DFT results

HISS run on β-Si3N4 (P63/m), Ge on Si's site next to a vacancy of N, on the N site with 3 Si neighbours at a mean 1.74 Å, net spin 0 μB at charge -1 and 1 μB at charge -2, in a metastable form at charge -1 (remark: such values missed their lab check) finished: FWHM at 0 K of the luminescence from hole capture by a centre of charge -2 = 0.60 eV
HSE run on 4H-SiC (P63mc), interstitial N, net spin 1 μB at charge 0 and 0 μB at charge -1, in a metastable form at charge 0 (remark: such values missed their lab check) finished: FWHM at 0 K of the luminescence from hole capture by a centre of charge -1 = 0.35 eV
HISS run on baddeleyite-type hafnium oxide, Cu substitutional on Hf, spin state with total moment 1 μB for defect charge 0 and 2 μB for defect charge -1, metastable form of the defect at charge -1 (remark: the same atoms are lower as another defect; such values missed their lab check) finished: emission FWHM at 0 K for electron capture in charge state 0 = 0.61 eV
HISS run on IGZO (P2/m), O self-interstitial, cation-ordered structure, total magnetic moment 1 μB for q = +1 and 0 μB for q = 0 (remark: such values missed their lab check) finished: emission FWHM at 0 K for electron capture in charge state +1 = 0.60 eV